Simulation summary

r2SCAN predicts that TaVWCrAgAl in P4mm has a formation energy per atom of -0.04 eV atom⁻¹.